* B2NP [P3m1]: HSE03 calculated band gap 0.7 eV
* B1 RbH (110), 8.4 Å film: HSE06@PBE ionization energy 3.9 eV
* AgNiSn₂ (101̄0) [P3̄m1, No. 164], 10.8 Å film: WC (remark: doubtful: the k-mesh, or the interpolation on it, may be too coarse) density of states within about 0.2 eV of the Fermi level 0.638 states/eV per atom
* SbP [Aem2, No. 39], 2D sheet, 3 layers: PBE+D3(BJ) mean distance to the nearest neighbour 2.462 Å, height between the outermost atoms 13.05 Å, mean spacing of the layers 5.282 Å
* HfZrO4 [Pc], neutral Zr interstitial, 24-atom cell: PBE largest shift of a host atom 0.346 Å
* rock-salt LiCl [Fm-3m]: r2SCAN+D3(BJ) formation energy -2.1 eV per atom; vs measured: formation enthalpy -408 kJ/mol (cubic)
* In₂GaAlP₄ [P4̄2m, No. 111], neutral O at an interstitial site (Oᵢ), 32-atom cell: PBE largest shift of a host atom 0.517 Å
* PdAu (101̄0) [R3̄m, No. 166], 6.5 Å film: PBEsol work function 5.3 eV
* Al₃P₂As (010) [Imm2, No. 44], 11.7 Å film: PBEsol calculated band gap 1.0 eV
* FePtNi (112̄0) [P3m1, No. 156], 6.6 Å film: r2SCAN work function 4.6 eV
* InCu3O2 [R-3m], (0001) surface, 9.7 Å film: PBEsol surface energy 0.2 J/m²
* CsCaH₃ [R3̄m, No. 166], neutral H vacancy (V_H), under -1% of biaxial strain in the (111) plane (on the ordered crystal's own axes), 45-atom cell: PW91 calculated widest gap near the Fermi level 2.765 eV, calculated gap between filled and empty levels 0.000 eV